Simulation summary

r²SCAN predicts that Nb2Rh3Pt3 [Pmmm] has an elastic tensor component C44 of 159 GPa, an elastic tensor component C55 of 159 GPa and an elastic tensor component C66 of 157 GPa. r²SCAN predicts that CuO₈TmW₂ [#13] has an elastic tensor component C11 of 247 GPa, an elastic tensor component C12 of 78.6 GPa, an elastic tensor component C13 of 114 GPa, an elastic tensor component C22 of 131 GPa, an elastic tensor component C23 of 80.2 GPa and an elastic tensor component C33 of 213 GPa. r2SCAN+rVV10 predicts that CuC4N10H10Br2 [P-1] has an elastic tensor component C11 of 32.1 GPa, an elastic tensor component C12 of 11.6 GPa, an elastic tensor component C13 of 13.4 GPa, an elastic tensor component C22 of 34.3 GPa, an elastic tensor component C23 of 9.7 GPa and an elastic tensor component C33 of 42.1 GPa. r²SCAN gives InS₈Ti₄ [#216] an elastic tensor component C11 of 96.9 GPa, an elastic tensor component C12 of 50.9 GPa and an elastic tensor component C44 of 40.3 GPa. r²SCAN predicts that O₂Ru [#12] has an elastic tensor component C11 of 284 GPa, an elastic tensor component C12 of 156 GPa, an elastic tensor component C13 of 154 GPa, an elastic tensor component C22 of 449 GPa, an elastic tensor component C23 of 129 GPa and an elastic tensor component C33 of 175 GPa. r2SCAN+rVV10 gives C₃₀H₃₀Dy₂N₂O₁₆ [#2] an elastic tensor component C45 of -7.9 GPa, an elastic tensor component C46 of 7.4 GPa and an elastic tensor component C56 of -0.4 GPa. r2SCAN+rVV10 predicts that C₂₄H₁₉NO₅S [#1] has an elastic tensor component C44 of 7.0 GPa, an elastic tensor component C55 of 9.9 GPa, an elastic tensor component C66 of 7.0 GPa, an elastic tensor component C14 of -1.5 GPa, an elastic tensor component C15 of -0.2 GPa and an elastic tensor component C16 of 0.0 GPa. r2SCAN+rVV10 predicts that AsNbSe₅ [#11] has an elastic tensor component C46 of 5.0 GPa.